Relaxed structures from a DFT study of one impact of a neutral 50 eV Ar atom on a free monolayer of h-BN; on a line that passes 1.61 Å from B at the top and 0.39 Å from N at the top

They can include metastable forms, forms that only their symmetry keeps from distorting, and reference structures, such as a clean host or a free molecule. Many lattices were held, and may come from another functional. Learned potentials proposed many of the starting structures, and made any amorphous part.

A slab after an impact (75 B and 74 N atoms, net moment 1 μB), relaxed in r2SCAN:
149
Lattice="18.7539 -10.8276 0 0 21.6552 0 0 0 14" pbc="T T F"
N 17.621 -10.106 2.012
B 16.334 -9.387 2.043
N 3.636 0.72 2.034
B 0.165 1.431 2.033
B 2.339 1.431 2.043
N 15.061 11.554 2.05
N 13.778 -7.942 2.113
N 16.291 -7.947 2.093
B 15.031 -7.226 2.122
B 6.225 -0.716 2.135
N 6.196 0.726 2.106
B 4.922 1.439 2.08
B 7.46 1.443 2.14
N 4.965 2.879 2.123
N 7.476 2.886 2.148
B 6.224 3.602 2.149
N 13.776 9.391 2.117
N 16.283 9.395 2.121
B 12.523 10.109 2.132
B 15.033 10.111 2.086
B 17.538 10.116 2.146
N 12.533 11.553 2.119
B 13.795 12.27 2.091
B 12.521 -7.22 2.151
B 17.535 -7.233 2.163
N 10.007 -5.772 2.186
N 12.513 -5.775 2.172
N 15.018 -5.781 2.169
N 17.519 -5.784 2.193
B 11.258 -5.053 2.182
B 13.764 -5.055 2.177
B 16.267 -5.059 2.185
B 8.753 -5.048 2.19
N 6.243 -3.6 2.192
N 8.747 -3.604 2.188
N 11.253 -3.608 2.189
N 13.757 -3.61 2.189
N 16.259 -3.612 2.191
B 4.989 -2.876 2.197
B 7.492 -2.879 2.182
B 9.998 -2.885 2.189
B 12.503 -2.887 2.191
B 15.006 -2.889 2.187
B 17.505 -2.883 2.194
N 4.975 -1.433 2.161
N 7.483 -1.435 2.164
N 9.991 -1.44 2.189
N 12.497 -1.442 2.193
N 15.001 -1.444 2.188
N 17.503 -1.438 2.187
B 3.719 -0.713 2.172
B 8.735 -0.718 2.174
B 11.242 -0.719 2.191
B 13.748 -0.721 2.191
B 16.251 -0.719 2.185
N 8.722 0.726 2.168
N 11.238 0.725 2.19
N 13.746 0.725 2.19
N 16.25 0.725 2.183
B 9.981 1.444 2.179
B 12.492 1.446 2.192
B 14.997 1.447 2.186
B 17.502 1.446 2.183
N 0.041 2.872 2.186
N 2.462 2.871 2.195
N 9.988 2.888 2.181
N 12.496 2.891 2.193
N 15.001 2.893 2.19
N 17.503 2.892 2.187
B 1.252 3.635 2.21
B 3.721 3.595 2.182
B 8.735 3.607 2.169
B 11.242 3.611 2.191
B 13.749 3.614 2.193
B 16.253 3.614 2.191
N 3.737 5.045 2.209
N 6.238 5.047 2.178
N 1.251 5.069 2.225
N 8.743 5.052 2.18
N 11.249 5.056 2.193
N 13.755 5.058 2.195
N 16.257 5.06 2.195
B 0.002 5.783 2.209
B 2.5 5.784 2.219
B 4.99 5.769 2.195
B 7.493 5.772 2.18
B 9.997 5.776 2.188
B 12.504 5.779 2.194
B 15.007 5.782 2.191
B 17.509 5.782 2.204
N 0.001 7.226 2.202
N 2.502 7.226 2.21
N 4.999 7.216 2.199
N 7.5 7.217 2.187
N 10.005 7.22 2.189
N 12.511 7.224 2.182
N 15.015 7.227 2.177
N 17.515 7.229 2.209
B 1.251 7.947 2.204
B 3.752 7.944 2.2
B 6.25 7.94 2.191
B 8.753 7.94 2.186
B 11.259 7.944 2.181
B 13.765 7.947 2.157
B 16.268 7.951 2.174
N 1.252 9.39 2.194
N 3.754 9.389 2.189
N 6.256 9.386 2.189
N 8.759 9.385 2.186
N 11.267 9.388 2.169
B 0 10.11 2.188
B 2.503 10.112 2.189
B 5.005 10.11 2.186
B 7.508 10.108 2.187
B 10.014 10.106 2.177
N 0 11.554 2.184
N 2.503 11.555 2.184
N 5.007 11.555 2.181
N 7.511 11.553 2.184
N 10.019 11.551 2.172
B 1.251 12.275 2.185
B 3.755 12.276 2.183
B 6.259 12.276 2.184
B 8.764 12.272 2.179
B 11.275 12.272 2.152
N 1.251 13.719 2.188
N 3.754 13.72 2.185
N 6.257 13.721 2.187
N 8.76 13.717 2.183
N 11.268 13.716 2.164
B 0 14.441 2.195
B 2.502 14.44 2.193
B 5.004 14.443 2.189
B 7.508 14.442 2.189
B 10.012 14.438 2.178
N 0.003 15.885 2.209
N 2.501 15.885 2.211
N 4.999 15.888 2.195
N 7.502 15.887 2.193
B 1.252 16.607 2.231
B 3.748 16.612 2.208
B 6.248 16.611 2.196
N 3.742 18.058 2.22
N 2.483 -1.422 2.334
N 1.252 18.052 2.276
B 0.011 18.781 2.266
B 2.492 18.78 2.275
N 0.018 20.234 2.321
B 1.249 -0.706 2.508
